When the (010) Ta2C surface (No. 60) is calculated with r²SCAN, the WF is 3.5 eV.
When Ba2PtH4 (No. 62) is calculated with r2SCAN+rVV10, the D_calc is 6.32 g/cc and the cohesive energy is 3.49 eV/atom.
We ran r²SCAN on the (010) surface of ScFeGe2 (Pbam) and found that its surface formation energy is 1.4 J m⁻².
We ran the study of doping limits (r2SCAN+rVV10, against HSE06's band edges) on Sn2GeN4 (No. 227) and found that its p-type Fermi-level pinning energy above the valence-band maximum is 0.42 eV and its n-type doping limit below the conduction band minimum is -1.11 eV.